Calculated properties

Ag2SiSe3 (P21/c), N on Se's site, site 4e at 0.34 0.18 0.02, in the growth that favours it most by r²SCAN with HSE06 band edges → defect formation energy with E$_F$ halfway between the VBM and CBM 1.61 eV
AgAlGeO$_4$(112) surface (I-4, tetragonal), outermost layer a half layer of O, subsurface AgAlGe and, on the other side, outermost layer a half layer of O, subsurface 2 O and AgAlGe by r2SCAN → average surface energy 1.18 J/m2, energy of occupied surface states above the valence band maximum 0.48 eV, tensile surface stress averaged over both faces and all in-plane directions -0.4 N/m